First-principles data

Task: estimate the r2SCAN result for Sr11MgV24O72 (space group Pm).
Answer: calculated bandgap energy 3.0 eV

Task: estimate the HSE06 result for CdAs2 (space group I4122).
Answer: calculated bandgap energy 0.9 eV
In the lab, it shows a band gap of 1.0 eV (298 K).

Q: What does r2SCAN give for Hf3BN2 (space group Cmcm)?
A: The calculated bandgap energy is 0.0 eV.

Q: What does r2SCAN give for Nd2Ge2O7 (space group Fd-3m) (remark: 4f levels left out)?
A: The calculated bandgap energy is 3.3 eV.

Task: estimate the HSE06 result for BaLaAuS3 (space group Cmcm).
Answer: calculated bandgap energy 2.5 eV

Q: What does r2SCAN give for Ag2HgSnTe3S (space group Cm) (remark: without spin-orbit coupling)?
A: The calculated bandgap energy is 0.1 eV.

Task: estimate the r2SCAN result for ScZr4Se8 (space group R-3m).
Answer: calculated bandgap energy 0.0 eV

Task: estimate the HSE06 result for Sr3Nb2O7 (space group I4/mmm).
Answer: calculated bandgap energy 0.0 eV